First-principles data

* baddeleyite-type hafnium oxide, lead substituting for hafnium, net spin 1 μB at charge -1 and 0 μB at charge -2: HSE06 (remark: one charge is never the lowest (negative U); such values missed their lab check) PL FWHM (0 K, electron capture, initial charge -1) 0.58 eV
* 4H-silicon carbide, iron at an interstitial site, net spin 1 μB at charge -1 and 0 μB at charge -2: HSE06 (remark: such values missed their lab check) spectral width of the emission at T = 0 K (h⁺ capture, initial q = -2) 0.38 eV